First-principles data

Task: estimate the ωB97X-D3(BJ) result for gaseous OsF4⁻ (quartet, anion of: osmium tetrafluoride).
Answer: zero-point energy 0.213 eV, lowest harmonic wavenumber 147 cm-1 and highest harmonic wavenumber 634 cm-1

Q: What does ωB97X-D3(BJ) give for gaseous RuOF3⁻ (singlet, anion of: trifluorooxoruthenium) (remark: a ground state's spin is unsure)?
A: The zero-point energy is 0.226 eV, the lowest harmonic wavenumber is 104 cm-1 and the highest harmonic wavenumber is 1006 cm-1.

Task: estimate the ωB97X-D3(BJ) result for gaseous BCl2(NH2)⁺ (doublet, cation of: aminodichloroborane).
Answer: zero-point energy 0.858 eV, lowest harmonic wavenumber 150 cm-1 and highest harmonic wavenumber 3534 cm-1

Q: What does ωB97X-D3(BJ) give for gaseous C2H3Cl⁺ (doublet, cation of: chloroethylene)?
A: The zero-point energy is 1.151 eV, the lowest harmonic wavenumber is 394 cm-1 and the highest harmonic wavenumber is 3283 cm-1.

Task: estimate the ωB97X-D3(BJ) result for gaseous MoFCl3 (name: trichlorofluoromolybdenum).
Answer: zero-point energy 0.161 eV, lowest harmonic wavenumber 92 cm-1 and highest harmonic wavenumber 704 cm-1

Task: estimate the ωB97X-D3(BJ) result for gaseous Sb(NH2)2⁻ (singlet, anion of: diamidoantimony).
Answer: zero-point energy 1.365 eV, lowest harmonic wavenumber 182 cm-1 and highest harmonic wavenumber 3613 cm-1

Q: What does ωB97X-D3(BJ) give for gaseous YFCl2⁻ (doublet, anion of: dichlorofluoroyttrium)?
A: The zero-point energy is 0.089 eV.

Task: estimate the ωB97X-D3(BJ) result for gaseous TiF(NMe2)⁺ (doublet, cation of: (dimethylamido)fluorotitanium).
Answer: zero-point energy 2.300 eV

Task: estimate the ωB97X-D3(BJ) result for gaseous VMe (name: methylvanadium).
Answer: zero-point energy 0.912 eV, lowest harmonic wavenumber 453 cm-1 and highest harmonic wavenumber 3093 cm-1

Q: What does ωB97X-D3(BJ) give for gaseous GaMe(hfac)⁻ (triplet, anion of: (hexafluoroacetylacetonato)(methyl)gallium) (remark: a ground state's spin is unsure)?
A: The zero-point energy is 2.737 eV.

Task: estimate the ωB97X-D3(BJ) result for gaseous GaCl(OH)2⁺ (doublet, cation of: chlorodihydroxogallium).
Answer: zero-point energy 0.709 eV, lowest harmonic wavenumber 70 cm-1 and highest harmonic wavenumber 3853 cm-1

Task: estimate the ωB97X-D3(BJ) result for gaseous NiPr⁻ (doublet, anion of: isopropylnitrene).
Answer: zero-point energy 2.514 eV

Task: estimate the ωB97X-D3(BJ) result for gaseous Mo(PF3)4⁻ (doublet, anion of: tetrakis(trifluorophosphine)molybdenum).
Answer: zero-point energy 1.137 eV

Task: estimate the ωB97X-D3(BJ) result for gaseous ReO⁺ (quintet, cation of: rhenium monoxide) (remark: a ground state's spin is unsure).
Answer: zero-point energy 0.066 eV and harmonic wavenumber 1065 cm-1

Q: What does ωB97X-D3(BJ) give for gaseous Ru(allyl)⁻ (singlet, anion of: (allyl)ruthenium) (remark: a ground state's spin is unsure; lacks the spin-orbit correction)?
A: The zero-point energy is 1.881 eV.

Task: estimate the ωB97X-D3(BJ) result for gaseous Ni(C2H4) (name: (ethylene)nickel).
Answer: zero-point energy 1.438 eV, lowest harmonic wavenumber 495 cm-1 and highest harmonic wavenumber 3194 cm-1

Q: What does ωB97X-D3(BJ) give for gaseous AuMe(PF3) (name: methyl(trifluorophosphine)gold)?
A: The zero-point energy is 1.268 eV.

Q: What does ωB97X-D3(BJ) give for gaseous SiFBrI2⁻ (doublet, anion of: bromofluorodiiodosilane)?
A: The zero-point energy is 0.142 eV, the lowest harmonic wavenumber is 42 cm-1 and the highest harmonic wavenumber is 822 cm-1.

Task: estimate the ωB97X-D3(BJ) result for gaseous ScMe2(OH) (name: hydroxodimethylscandium).
Answer: zero-point energy 2.163 eV

Q: What does ωB97X-D3(BJ) give for gaseous Si(NMe2)3(OEt)⁺ (doublet, cation of: tris(dimethylamino)(ethoxy)silane)?
A: The zero-point energy is 8.770 eV.

Q: What does ωB97X-D3(BJ) give for gaseous GeClBr3 (name: tribromochlorogermane)?
A: The zero-point energy is 0.125 eV, the lowest harmonic wavenumber is 85 cm-1 and the highest harmonic wavenumber is 460 cm-1.

Task: estimate the ωB97X-D3(BJ) result for gaseous MoO(acac)2⁻ (quartet, anion of: bis(acetylacetonato)oxomolybdenum) (remark: a ground state's spin is unsure).
Answer: zero-point energy 6.147 eV

Q: What does ωB97X-D3(BJ) give for gaseous TiCl(NMe2)2⁻ (triplet, anion of: chlorobis(dimethylamido)titanium) (remark: a ground state's spin is unsure)?
A: The zero-point energy is 4.399 eV.

Task: estimate the ωB97X-D3(BJ) result for gaseous SiH2I (name: iodosilyl radical).
Answer: zero-point energy 0.437 eV

Q: What does ωB97X-D3(BJ) give for gaseous ScCl3(NH3) (name: amminetrichloroscandium)?
A: The zero-point energy is 1.152 eV, the lowest harmonic wavenumber is 50 cm-1 and the highest harmonic wavenumber is 3602 cm-1.

Q: What does ωB97X-D3(BJ) give for gaseous ZrCl4(PH3)⁻ (doublet, anion of: tetrachloro(phosphine)zirconium)?
A: The zero-point energy is 0.850 eV.

Q: What does ωB97X-D3(BJ) give for gaseous Ir(acac)3⁻ (doublet, anion of: tris(acetylacetonato)iridium) (remark: the ion is at best metastable)?
A: The zero-point energy is 9.233 eV.

Task: estimate the ωB97X-D3(BJ) result for gaseous SiH2Cl2⁺ (doublet, cation of: dichlorosilane (DCS)).
Answer: zero-point energy 0.546 eV, lowest harmonic wavenumber 237 cm-1 and highest harmonic wavenumber 2399 cm-1

Q: What does ωB97X-D3(BJ) give for gaseous RuO2I (name: iododioxoruthenium)?
A: The zero-point energy is 0.182 eV.

Q: What does ωB97X-D3(BJ) give for gaseous (SiCl3)2O⁺ (doublet, cation of: hexachlorodisiloxane)?
A: The zero-point energy is 0.471 eV.

Task: estimate the ωB97X-D3(BJ) result for gaseous ZnMe(NSi2H6) (name: (disilylamido)(methyl)zinc).
Answer: zero-point energy 2.525 eV

Task: estimate the ωB97X-D3(BJ) result for gaseous TaCl5(PMe3)⁺ (doublet, cation of: pentachloro(trimethylphosphine)tantalum).
Answer: zero-point energy 3.311 eV